lanthanum magnesium titanate (P2_1/c), temperature: 300, grain: 20, mass of: La, mass: 40.0; Boltzmann equation in r2SCAN, with La's mass set to 40; mean lattice thermal conductivity in grains of 20 nm at 300 K by the Boltzmann equation in r2SCAN, with one element's mass changed 2.98 W/(m K)
layered hexagonal MoMgN2, temperature: 300, grain: 20, mass of: Mg, mass: 96.0; Boltzmann equation in r2SCAN+rVV10, with Mg's mass set to 96; mean lattice thermal conductivity in grains of 20 nm at 300 K by the Boltzmann equation in r2SCAN, with one element's mass changed 12.25 W/(m K)
Ga2BaSiS6 (P1), temperature: 300, grain: 20, mass of: Ba, mass: 20.0; Boltzmann equation in r2SCAN, with Ba's mass set to 20; mean lattice thermal conductivity in grains of 20 nm at 300 K by the Boltzmann equation in r2SCAN, with one element's mass changed 1.03 W/(m K)
GaCd2CuSe4 (I-42m), temperature: 300, grain: 20, mass of: Cd, mass: 65.4; Boltzmann equation in r2SCAN, with Cd's mass set to 65.4; mean lattice thermal conductivity in grains of 20 nm at 300 K by the Boltzmann equation in r2SCAN, with one element's mass changed 1.32 W/(m K)
Ca3Ge2O7 (Cmc2_1), temperature: 300, grain: 20, mass of: Ca, mass: 70.8; Boltzmann equation in r2SCAN, with Ca's mass set to 70.8; mean lattice thermal conductivity in grains of 20 nm at 300 K by the Boltzmann equation in r2SCAN, with one element's mass changed 2.24 W/(m K)
Ca4SeS3 (Pm-3m), temperature: 300, grain: 20, mass of: Se, mass: 32.1; Boltzmann equation in r2SCAN, with Se's mass set to 32.1; mean lattice thermal conductivity in grains of 20 nm at 300 K by the Boltzmann equation in r2SCAN, with one element's mass changed 5.70 W/(m K)
ZrBa4N4 (P-1), temperature: 300, grain: 20, mass of: Ba, mass: 56.4; Boltzmann equation in r2SCAN, with Ba's mass set to 56.4; mean lattice thermal conductivity in grains of 20 nm at 300 K by the Boltzmann equation in r2SCAN, with one element's mass changed 1.09 W/(m K)
CdHgMg2Se4 (I-42m), temperature: 300, grain: 20, mass of: Hg, mass: 112.4; Boltzmann equation in r2SCAN+rVV10, with Hg's mass set to 112.4; mean lattice thermal conductivity in grains of 20 nm at 300 K by the Boltzmann equation in r2SCAN, with one element's mass changed 1.15 W/(m K)
Cd4TeSe3 (R3m), temperature: 300, grain: 20, mass of: Cd, mass: 65.4; Boltzmann equation in r2SCAN+rVV10, with Cd's mass set to 65.4; mean lattice thermal conductivity in grains of 20 nm at 300 K by the Boltzmann equation in r2SCAN, with one element's mass changed 1.49 W/(m K)
chalcopyrite zinc tin phosphide, temperature: 300, grain: 20, mass of: Sn, mass: 72.6; Boltzmann equation in r2SCAN, with Sn's mass set to 72.6; mean lattice thermal conductivity in grains of 20 nm at 300 K by the Boltzmann equation in r2SCAN, with one element's mass changed 4.62 W/(m K)
Zn2HgTe3 (Cc), temperature: 300, grain: 20, mass of: Hg, mass: 24.3; Boltzmann equation in r2SCAN+rVV10, with Hg's mass set to 24.3; mean lattice thermal conductivity in grains of 20 nm at 300 K by the Boltzmann equation in r2SCAN, with one element's mass changed 1.39 W/(m K)
SrCa2O3 (P-3m1), temperature: 300, grain: 20, mass of: Sr, mass: 40.1; Boltzmann equation in r2SCAN, with Sr's mass set to 40.1; mean lattice thermal conductivity in grains of 20 nm at 300 K by the Boltzmann equation in r2SCAN, with one element's mass changed 6.93 W/(m K)